Simulation summary

compound, space group, case, theory, result
KLi6VO6, R-3m, -, PBE+U, net magnetization 0.00 μ_B/atom
ordered Mg0.25Cd0.5Zn0.25S, P3m1, P3m1 order with 30% unlike pairs, MACE-MPA-0 (machine-learned potential), mean atomic volume 24.0 Å³ per atom